First-principles data

Task: estimate the SOGGA result for LuSeF in #63 (remark: doubtful: it includes the strain energy of another functional's geometry).
Answer: ΔE relative to P4/nmm 13.91 meV atom⁻¹

Task: estimate the B1WC result for lanthanum sulfofluoride (LaSF) in #166 (remark: doubtful: it includes the strain energy of another functional's geometry).
Answer: ΔE relative to P4/nmm 120.5 meV atom⁻¹

Q: What does PET-OMat-S (machine-learned potential) give for Ag2Ti in #139?
A: The ΔE relative to P4/nmm is 88.95 meV atom⁻¹.

Task: estimate the HISS result for TaZrSi in #139 (remark: doubtful: it includes the strain energy of another functional's geometry).
Answer: ΔE relative to P4/nmm -2.70 meV atom⁻¹